Calculations on amorphous In61Hf29Sn10 oxide with r2SCAN+rVV10 (remark: a learned potential made the glass) yield a gravimetric density of 7.583 g cm⁻³, a Young's modulus of elasticity of 116 GPa, a ⟨CN_cation⟩ of 5.86, an average bond length d_avg of 2.134 Å and a formation energy of -2.39 eV/atom. With r2SCAN+rVV10, we obtain for amorphous Ta36Bi14Te50 oxide (remark: a learned potential made the glass) a gravimetric density of 6.792 g cm⁻³, a Young's modulus of elasticity of 62.7 GPa, a ⟨CN_cation⟩ of 4.89, an average bond length d_avg of 2.026 Å and a formation energy of -1.92 eV/atom. With r2SCAN+rVV10, we obtain for amorphous Sn35In26Ga24Si15 oxide (remark: a learned potential made the glass) a gravimetric density of 5.735 g cm⁻³, a Young's modulus of elasticity of 113 GPa, a ⟨CN_cation⟩ of 5.28, an average bond length d_avg of 2.004 Å and a formation energy of -2.00 eV/atom. With r2SCAN+rVV10, we obtain for amorphous silicon zinc aluminum oxide (Zn/(Si+Zn+Al) = 0.24, Al/(Si+Zn+Al) = 0.06) (remark: a learned potential made the glass) a gravimetric density of 2.745 g cm⁻³, a Young's modulus of elasticity of 58.3 GPa, a ⟨CN_cation⟩ of 3.98, an average bond length d_avg of 1.711 Å and a formation energy of -2.72 eV/atom. Calculations on a-HfZrSiON (20.9 at.% Hf, 7.9 at.% Zr, 5.5 at.% Si, 59.8 at.% O and 5.9 at.% N) with r2SCAN+rVV10 (remark: a learned potential made the glass) yield a gravimetric density of 7.553 g cm⁻³, a Young's modulus of elasticity of 141 GPa, a ⟨CN_cation⟩ of 5.91, an average bond length d_avg of 2.074 Å and a formation energy of -3.38 eV/atom. With r2SCAN+rVV10, we obtain for amorphous hafnium lanthanum aluminum titanium oxide (La/(Hf+La+Al+Ti) = 0.24, Al/(Hf+La+Al+Ti) = 0.11, Ti/(Hf+La+Al+Ti) = 0.11) (remark: a learned potential made the glass) a gravimetric density of 7.480 g cm⁻³, a Young's modulus of elasticity of 115 GPa, a ⟨CN_cation⟩ of 6.20, an average bond length d_avg of 2.173 Å and a formation energy of -3.66 eV/atom. With r2SCAN+rVV10, we obtain for a-Hf-Si-O (cation ratio Hf:Si = 85:15) (remark: a learned potential made the glass) a gravimetric density of 8.204 g cm⁻³, a Young's modulus of elasticity of 125 GPa, a ⟨CN_cation⟩ of 5.90, an average bond length d_avg of 2.053 Å and a formation energy of -3.60 eV/atom. Calculations on amorphous zinc silicon germanium oxide (Si/(Zn+Si+Ge) = 0.3, Ge/(Zn+Si+Ge) = 0.2) with r2SCAN+rVV10 (remark: a learned potential made the glass) yield a gravimetric density of 4.052 g cm⁻³, a Young's modulus of elasticity of 66.5 GPa, a ⟨CN_cation⟩ of 4.11, an average bond length d_avg of 1.833 Å and a formation energy of -2.10 eV/atom.